DFT results

Sn2Ti6O (P-3m1), Sn_i⁰ defect, 27-atom cell
functional: r²SCAN+rVV10
density of states within about 0.4 eV of the Fermi level: 0.793 states/eV per atom

(11-20) HgNaF3 surface (R3c), 8.8 Å film
functional: LDA
electron affinity: 5.45 eV

Al3CoRhRu (P3m1)
functional: MACE-MPA-0 (machine-learned potential)
remark: without LO-TO splitting
highest zone-center phonon: 337 cm-1

MoCo5 (P-62m), (10-10) surface, 3.8 Å film
functional: EAM (force field)
surface energy: 2.09 J/m2